film of rhombohedral InSe(0001) on zinc-blende BN(110) by r2SCAN+rVV10 -> work of separation 0.34 J/m², shortest distance across 3.17 Å, interface dipole -0.18 eV